Calculated properties

formula & space group & system & functional & density of electronic states g(E) within roughly 0.2 eV on either side of the Fermi level [states/eV per atom] \\
\hline
TiRh4Zn2Mg & P4/mmm & on the lattice of TiRh4Zn2Al & r2SCAN & 0.344 \\